Calculated properties

When an F atom (bonded to W; F-W 1.83 Å) of intact adsorbed WF6 on F/AlN(0001) at θ = 0.75 F per surface Al (coverage 1.00 per nm²) is calculated with HSE06 ΔSCF on r2SCAN+rVV10 geometries (remark: not checked against measurements; the slab has an unscreened polarization field; a bond of the surface opens; less sure, as electrons probably drifted into a level that the hole pulls down), the F 1s binding energy minus that of F bonded to W in gaseous WF6 is -0.56 eV. We ran optB88-vdW//rev-vdW-DF2 on the reaction Ru(C6H6)(chd)* → Ru(C6H6)* + chd* on Ru(10-15) precovered with 5.9 O per nm² (1.69 nm² cell, chd: 1,3-cyclohexadiene) (remark: the same calculation in rev-vdW-DF2 missed its lab check on clean surfaces' barriers; the layer rearranges into a higher form than its reference, and a lower one may exist; an adsorbate's ring lies on the surface, and has nearly left its metal; the barrier may be far too high, as the path may not begin at the reactant's lowest pose; the search may have missed a lower arrangement of the layer; no saddle was found on the path) and found that its ΔE_max of the proposed path vs. adsorbed reactant is 0.56 eV. When the reaction HCN* → CN* + H* on Al/Ir-terminated IrAl(110) precovered with 15.6 Al per nm² (1.02 nm² cell) is calculated with RPBE//rev-vdW-DF2 (remark: the surface itself rearranges), the reverse barrier referenced to the products adsorbed separately is 1.55 eV. When gold at a substitutional site complexed with a vanadium interstitial defect in diamond cubic Si (charge +1, spin 1/2, about C2v symmetry, nucleus: Si with 4 Si at 2.33 to 2.42 Å and 1 V at 2.47 Å, 2.47 Å from the atom with the most spin, mean of 2 alike) is calculated with r2SCAN on HSE06 geometries (remark: the ground state is unsure; may be spin-contaminated), the atomic spin population (Voronoi partitioning) is 0.028 electrons. We ran ωB97M-V/SMD//B3LYP-D4 on F⁻-induced Si–Si bond scission in the silicon model cluster SiF3–Si(OH)3 in water (3 further explicit waters, etchant at 1 mol/L, associative path) (remark: this method missed its lab check) and found that its relative Gibbs energy of transition state 4 with respect to the separated reactants, Si-O bond forming and H transfer, at 25 °C is 45.8 kJ/mol, its ΔG(INT4) vs. separated reactants, bond cleaved and new group bound to the center, 25 °C is 13.5 kJ/mol, its Gibbs free energy of the fifth transition state (2 H transfers) relative to the separated reactants at 25 °C is 26.6 kJ/mol and its G_rel of the product complex (25 °C, reference: infinitely separated reactants) is -163.8 kJ/mol. We ran RPBE//rev-vdW-DF2 on SiH3 adsorbed on Si-terminated CoSi2(111) precovered with 2.7 Me-amd per nm² (1.49 nm² cell, Me-amd: N,N'-dimethylacetamidinate) (remark: the same calculation in rev-vdW-DF2 missed its lab check on clean surfaces; the layer has a lower arrangement that the search missed; the clean surface's cell may differ in width) and found that its change in adsorption energy relative to the clean surface (positive = weaker binding) is 0.04 eV. We ran DD-PBE0 on HSE06 geometries on hafnium-site lanthanum complexed with oxygen-site nitrogen in HfZrO4 in Pc (polar orthorhombic phase, Hf and Zr in alternate (001) planes, charge +1, spin 1/2, on the O site with 2 Hf and 2 Zr at a mean 2.19 Å, about C1 symmetry, nucleus: Hf with 6 O at 1.97 to 2.27 Å and 1 N at 2.15 Å, 2.15 Å from the atom with the most spin) (remark: this charge is never the stable one) and found that its atomic spin population (Voronoi partitioning) is -0.006 electrons. When zirconium-site magnesium complexed with zirconium-site titanium in monoclinic ZrO2 in P21/c (in its lowest form at each charge) is calculated with HSE06 (remark: not checked against measurements), the ΔEf (q = -2, EF = E_VBM) at a hydrostatic volume change ΔV/V0 = -1.5% is -63 meV, the ΔEf (q = -2, EF = E_VBM) at a hydrostatic volume change ΔV/V0 = +1.5% is 85 meV, the ΔE_form (-2% biaxial strain, (001) plane, q = -2, EF at VBM) is -52 meV, the ΔE_form (+2% biaxial strain, (001) plane, q = -2, EF at VBM) is 63 meV, the formation energy relative to the unstrained crystal at -1% strain under [100] uniaxial stress, charge -2, Fermi energy at the valence band edge is 50 meV and the formation energy relative to the unstrained crystal at +1% strain under [100] uniaxial stress, charge -2, Fermi energy at the valence band edge is -45 meV.